Calculated properties

At the DFT-r2SCAN level, Co2Ag2CuRh intermetallic (C2/m, No. 12) shows a density of states within about 0.4 eV of the Fermi level of 0.604 states/eV per atom, a spin polarisation near the Fermi level of -50.59 % and a largest spin moment on one atom of 2.139 μB.

At the r²SCAN+rVV10 level, MnTe2 (manganese telluride) (P6_3mc, No. 186) (on the lattice of TiTe2) shows a density of states within about 0.2 eV of the Fermi level of 0.431 states/eV per atom, a spin polarisation near the Fermi level of 75.83 % and a largest spin moment on one atom of 3.618 μB. As measured, unstrained MnTe2 (cubic, Pa-3) has an ordered moment of 5 μB (for Mn, 4.2 K).

At the v2-sregTM level, AsTe (Fm-3m, No. 225) (+2.4% shear strain between [001] and [110]) shows a density of states within about 0.2 eV of the Fermi level of 0.511 states/eV per atom and a mean Fermi velocity of 15.22 10⁵ m/s.

At the DFT-r2SCAN level, TaNbMo8 (P4/m) (+1% biaxial strain in the (100) plane) shows a density of states within about 0.2 eV of the Fermi level of 0.466 states/eV per atom, an energy relative to the unstrained cell of 3.477 meV/atom and a mean in-plane stress, positive in tension of 3.729 GPa.

At the MACE-MPA-0 (machine-learned potential) level, Sr3AsClBr2 (P4/mmm, No. 123) shows an energy of formation of -1.99 eV/atom.

At the DFT-r2SCAN level, Hf2Si5C4Ge3 (R3m, No. 160) (at 1 GPa) shows a volume of 15.6 Å³/atom.

At the DFT-PBEsol level, PbCdSnS3 (lead cadmium tin sulfide) (P3m1, No. 156) shows a hole mass (harmonic mean over directions) of 0.411 m_e, a shear modulus (Hill average) of 26.56 GPa, a Young's modulus (Hill average) of 70.46 GPa, an elastic constant C11 of 101.7 GPa and an elastic constant C12 of 51.24 GPa.

According to DFT-HSE06, Cu4ZnCdGe2S2Se6 (Cm, No. 8) (at 1.5 GPa) has a computed smallest direct gap of 1.151 eV.

According to DFT (LDA), SrPbCl6 (strontium lead chloride) (R-3m, No. 166) has a computed band gap of 0.95 eV.

According to DFT (LDA), Sr2CdO2I2 (C2/m, No. 12) has a volume of 24.1 Å³/atom.

According to DFT-PBEsol, WV3P4 (tungsten vanadium phosphide) (Pm, No. 6) has a density of states within about 0.2 eV of the Fermi level of 0.496 states/eV per atom.

At the DFT-PBEsol level, Y3TiCo8 (R3m) (at 2.5 GPa) shows a volume of 13.4 Å³/atom.